{"formula": "tetragonal Pd6CuGa", "sg": "P4/mmm", "xc": "rev-vdW-DF2", "density of states within about 0.4 eV of the Fermi level [states/eV per atom]": 0.902}
{"formula": "hexagonal Ti2Sn", "sg": "P6_3/mmc", "case": "Zr dopant on a Ti site (Zr_Ti) (14-fold site), substitution level 1/24", "xc": "vdW-DF2", "density of states within about 0.4 eV of the Fermi level [states/eV per atom]": 0.951}
{"formula": "tetragonal MgTi2Pt2(100)", "sg": "P4/mbm", "case": "3.8 Å thick layer", "xc": "GGA-PBEsol", "work function [eV]": 4.20}
{"formula": "trigonal Al2C", "sg": "P-3m1", "case": "Sn dopant on an Al site (Sn_Al), substitution level 1/18", "xc": "LDA", "density of states within about 0.4 eV of the Fermi level [states/eV per atom]": 0.142}
{"formula": "trigonal Si5C3(11-20)", "sg": "P3m1", "case": "4.8 Å thick layer", "xc": "r²SCAN", "density of states within about 0.2 eV of the Fermi level [states/eV per atom]": 0.104}
{"formula": "tetragonal PdNi4(100)", "sg": "I4/mmm", "case": "8.9 Å thick layer", "xc": "HSE06", "remark": "doubtful: the cells may be in different spin or electronic states, so their differences needn't come from the stated change", "magnetic moment [μB/atom]": 0.84}
{"formula": "CsCl-type RhZn(110)", "case": "18.9 Å thick layer", "xc": "LDA (VWN)", "remark": "doubtful: the k-mesh, or the interpolation on it, may be too coarse", "density of states within about 0.2 eV of the Fermi level [states/eV per atom]": 0.847}
{"formula": "hexagonal Nb2Fe3Al", "sg": "P6_3/mmc", "xc": "rev-vdW-DF2", "magnetic moment [μB/atom]": 0.75}
{"formula": "trigonal RuTlTeO6(11-20)", "sg": "P312", "case": "5.3 Å thick layer", "xc": "HSE06", "remark": "doubtful", "electron affinity [eV]": 6.29}
{"formula": "rhombohedral CaHfN2", "sg": "R-3m", "xc": "HSE06", "calculated band gap [eV]": 1.48}
{"formula": "hexagonal BaAu5(10-10)", "sg": "P6/mmm", "case": "4.0 Å thick layer", "xc": "HISS", "remark": "doubtful: it includes the strain energy of another functional's geometry", "surface energy [J/m2]": 0.94}
{"formula": "monoclinic GaSiP", "sg": "Cm", "xc": "BEEF-vdW", "volume [Å³/atom]": 20.8}
{"formula": "tetragonal Zr4Bi2Sb", "sg": "I-42d", "xc": "MS0", "density of states within about 0.4 eV of the Fermi level [states/eV per atom]": 0.732}
{"formula": "tetragonal NaCuC2", "sg": "P4/mmm", "xc": "r²SCAN+rVV10", "calculated band gap [eV]": 1.17}
{"formula": "monoclinic NaCuMnSe2", "sg": "Cm", "xc": "r²SCAN", "calculated widest gap near the Fermi level [eV]": 1.232, "calculated gap between filled and empty levels [eV]": 1.232}
{"formula": "Y4HfRh5", "sg": "P4/mmm", "case": "(110) surface, 9.4 Å film", "xc": "r²SCAN+D3(BJ)", "work function [eV]": 3.64}
{"formula": "Ti3TaCoAl5", "sg": "P4mm", "case": "neutral Ta vacancy, 40-atom cell", "xc": "GGA-PBEsol", "remark": "doubtful", "net spin moment of the cell [μB]": 0.390}
{"formula": "trigonal Mg4Zn4S5Te3", "sg": "P3m1", "xc": "HSE06", "calculated widest gap near the Fermi level [eV]": 1.067, "calculated gap between filled and empty levels [eV]": 1.067}
{"formula": "rhombohedral Nb2W5(0001)", "sg": "R-3m", "case": "6.4 Å thick layer", "xc": "r²SCAN", "surface energy [J/m2]": 3.77}
{"formula": "rhombohedral MgSn2As2(11-20)", "sg": "R-3m", "case": "4.0 Å thick layer", "xc": "GGA-PBEsol", "surface energy [J/m2]": 0.58}
{"formula": "hexagonal Ba3SnN", "sg": "P6_3/mmc", "xc": "PET-OMAD-S (machine-learned potential)", "shear modulus (Hill average) [GPa]": 6.35, "Young's modulus (Hill average) [GPa]": 17.30, "elastic constant C11 [GPa]": 37.43, "elastic constant C12 [GPa]": 13.36, "elastic constant C13 [GPa]": 6.49, "elastic constant C33 [GPa]": 62.12}
{"formula": "rhombohedral CaTl2PbBr6", "sg": "R3", "xc": "r²SCAN", "formation energy [eV/atom]": -1.51}
{"formula": "cubic BaSrCoWO6", "sg": "F-43m", "case": "neutral W vacancy (V_W), 40 atoms/cell", "xc": "GGA-PBEsol", "remark": "not the ground state", "density of states within about 0.4 eV of the Fermi level [states/eV per atom]": 0.302, "spin polarisation near the Fermi level [%]": -85.25, "net spin moment of the cell [μB]": 12.01, "largest spin moment on one atom [μB]": 2.757}
{"formula": "tetragonal Ni4InSn6(001)", "sg": "I-42m", "case": "4.7 Å thick layer", "xc": "GGA-PBEsol", "density of states within about 0.2 eV of the Fermi level [states/eV per atom]": 0.639}
{"formula": "orthorhombic Ba2CdSb2", "sg": "Cmc2_1", "case": "neutral native Ba interstitial (Ba_i), 30-atom supercell, referenced to the pure elements", "xc": "LDA", "remark": "doubtful: it includes the strain energy of another functional's geometry", "formation energy [eV]": 0.37}
{"formula": "monoclinic Sr3Al2Ge4(110)", "sg": "C2/m", "case": "15.8 Å thick layer", "xc": "r²SCAN", "remark": "doubtful: the differences between the cells may be largely numerical noise or rounding", "work function [eV]": 3.07}
{"formula": "Zr3Nb4N7", "sg": "Cm", "case": "neutral Zr vacancy (site 2 of 3), 42-atom cell", "xc": "HSE06", "density of states within about 0.4 eV of the Fermi level [states/eV per atom]": 0.144}
{"formula": "rhombohedral Sc2In3N5(11-20)", "sg": "R3m", "case": "3.5 Å thick layer", "xc": "HISS", "electron affinity [eV]": 2.65}
{"formula": "hexagonal HfZr", "sg": "P-6m2", "case": "neutral Zr vacancy (V_Zr), (0001) biaxial strain ε = +3%, 36-atom cell, Hf-rich limit", "xc": "GGA-PBEsol", "formation energy [eV]": 2.35}
{"formula": "monoclinic V3Se4(010)", "sg": "C2/m", "case": "8.3 Å thick layer", "xc": "HSEsol", "remark": "not the ground state", "density of states within about 0.2 eV of the Fermi level [states/eV per atom]": 0.100, "spin polarisation near the Fermi level [%]": -14.76, "largest spin moment on one atom [μB]": 2.282}
{"formula": "Zn3Se2Te", "sg": "C222", "case": "neutral Se vacancy (site 1 of 3), 24-atom cell, from the pure elements", "xc": "AM05", "remark": "doubtful: it includes the strain energy of another functional's geometry", "formation energy [eV]": 3.43}
{"formula": "monoclinic WSnS2Se2", "sg": "Cm", "case": "nanosheet, 1-layer-thick film", "xc": "r²SCAN+SOC", "calculated band gap [eV]": 0.00}